Calculated properties

* (021) twin interface in monoclinic HfO2: r2SCAN (remark: from thin grains and few k-points, so it can be tenths of an eV off) highest filled level measured from the bulk valence band maximum -0.11 eV, lowest unoccupied level minus the bulk CBM -0.03 eV